Simulation summary

[r²SCAN] wurtzite gallium nitride, O incorporated on the N sublattice next to B incorporated on the Ga sublattice, charge +1, Cs symmetry, local vibrational mode: the highest of 10: share of the mode's kinetic energy (on the defect's B) = 0.68, share of the mode's kinetic energy (on an N 1.53 Å from the defect's B, the higher in share of 2 such) = 0.13, share of the mode's kinetic energy (on an N 1.53 Å from the defect's B, the lower in share of 2 such) = 0.12, share of the mode's kinetic energy (on an N 1.54 Å from the defect's B) = 0.02, angle of the motion from the c axis (for the defect's B) = 89 degrees